Simulation summary

| Crystal | Symmetry | System | Functional | Remark | Inverse linear density of thermal kinks estimated at 25 °C with no kink–kink interaction [nm] |
|---|---|---|---|---|---|
| Ru | P63/mmc | kink in the close-packed steps (A and B in turn) on the (0001) surface, unreconstructed, from the vicinal (-1 4 -3 25) surface with kinks 9.4 Å apart and terraces 8.3 Å wide, mean of the A and B steps | PBEsol | the same calculation in r2SCAN+rVV10 missed its lab check | 47000 |